{"formula": "Sn₄GeSeTe₄", "sg": "R3m, rhombohedral", "xc": "MACE-MPA-0 (machine-learned potential)", "formation energy per atom [eV/atom]": -0.28}